Calculated properties

DFT-PBEsol gives the band of the antisymmetric Mo-Cl stretch of Cl bonded to Mo (one mode per cell) at the reacting site after the step O-MoCl4* + H2S → O-MoCl3(SH)* + HCl (earlier: MoCl5 binds at O-H and loses Cl as HCl) on α-cristobalite SiO2(101) with 4.9 single silanols per nm² (1.6 nm² cell) (remark: such values missed their lab check in r2SCAN+rVV10; the product may have lower forms; less sure, as it couples to atoms that were held) a harmonic wavenumber of 379 1/cm.
DFT (r2SCAN) predicts that C on Si's site next to vanadium (V, which isn't a vacancy) on Si's site in 4H-SiC in P63mc (4H polytype, charge 0, C1 symmetry, local vibrational mode: the 4th highest of 6, mostly of atoms other than the defect's C, in a phonon gap) (remark: its lab check passed, but had no case like this) has a harmonic wavenumber of 689 1/cm and a harmonic frequency with ¹³C substituted for ¹²C at the defect C atom of 687 1/cm.
r²SCAN+rVV10 predicts that a gain peak (mostly the N-H stretch of weakly hydrogen-bonded NH2 bonded to Hf and Si; the higher in wavenumber of 2 such) in the infrared difference spectrum (after less before, reacting groups only, field normal to the surface, 20 cm-1 line width) of the step N-H* + HfI4 → N-HfI3* + HI on β-Si3N4(0001) surface terminated with 6.0 NH2 and 6.0 NH per nm² (cell area 1.5 nm²) (remark: such values missed their lab check in r2SCAN+rVV10; the product may have lower forms) has a harmonic wavenumber of 3490 1/cm.
DFT-PBEsol gives the band of the C-H stretch of CH3 bonded to C (the lower in wavenumber of 2 such; one mode per cell) at the reacting site after the step O-H* + AlEt3 → O-AlEt2* + C2H6 on hydroxylated monoclinic HfO2(-111) slab carrying 2.3 bridging and 2.3 terminal OH groups per square nanometer (cell area 1.3 nm²) (remark: such values missed their lab check in r2SCAN+rVV10; the product may have lower forms) a harmonic wavenumber of 2862 1/cm.
r²SCAN+rVV10 predicts that the band of the Hf-N stretch of N bonded to two C and Hf (mixed with the rock of CH3 bonded to C; 2 modes per cell) at the reacting site after the step Hf(NEtMe)4 → Hf(NEtMe)3* + NEtMe* on clean p(2×2)-reconstructed Si(100) surface with asymmetric dimers (cell area 1.2 nm²) (remark: the product may have lower forms) has an intensity-weighted mean harmonic frequency of 581 1/cm and a harmonic frequency with H replaced by D of 505 1/cm.
DFT-PBEsol predicts that the band of the umbrella of CH3 bonded to three Ru (one mode per cell) at the reacting site after the step AlMe3 → AlMe2* + Me* on Ru(0001) with 0.25 ML of O in hcp hollows, (2×2) (cell area 1.0 nm²) (remark: such values missed their lab check in r2SCAN+rVV10; the product may have lower forms) has a harmonic wavenumber of 1242 1/cm.